Calculated properties

DFT (LDA) run on InGaO3 (space group R32), Zn_In center, 1 in 8 (remark: doubtful: it includes the strain energy of another functional's geometry) finished: ΔE_sub = 2.10 eV
SevenNet-0 (machine-learned potential) run on zinc-blende Sn0.5Ge0.5, Ga_Sn center, 1 in 16 finished: ΔE_sub = -0.20 eV
SevenNet-l3i5 (machine-learned potential) run on VMoB4 (space group Pmmm), W_V center, 1 in 4 finished: ΔE_sub = 1.74 eV
DFT-PBE run on Si3CGe2 (space group P3m1), P_Ge center (site 1 of 2), 1 in 8 (remark: doubtful: it includes the strain energy of another functional's geometry) finished: ΔE_sub = -0.42 eV
DFT-PBEsol run on RuIr (space group R-3m), Pt_Ru center, 1 in 16 finished: ΔE_sub = -0.01 eV
DFT-PBE run on SnGe2SeTe2 (space group P3m1), Br_Se center, 1 in 4 finished: ΔE_sub = 0.47 eV
r²SCAN+D3(BJ)-ATM run on ordered In0.5Ga0.5N (space group Cm), Ge_Ga center (site 2 of 3), 1 in 9 finished: ΔE_sub = 1.49 eV
DFT-PBE run on hcp cadmium, Au_Cd center, 1 in 36 (remark: doubtful: it includes the strain energy of another functional's geometry) finished: ΔE_sub = -0.36 eV
PBE+D3 run on Ga5PAs4 (space group Cm), Se substituting for As (site 1 of 4), 1 in 20 (remark: doubtful: it includes the strain energy of another functional's geometry) finished: ΔE_sub = 0.06 eV
PET-OMat-S (machine-learned potential) run on Co2FeAl (space group Fm-3m), Cr_Fe center, 1 in 8 finished: ΔE_sub = 0.57 eV
SevenNet-l3i5 (machine-learned potential) run on orthorhombic lead hafnate (space group Pbam), Sb_Pb center (4-fold site), 1 in 8 finished: ΔE_sub = 1.07 eV
DFT-PBEsol run on PdNiSi (space group Cm), Cu_Si center (next to 4 Ni and 5 Pd), 1 in 9 finished: ΔE_sub = 2.37 eV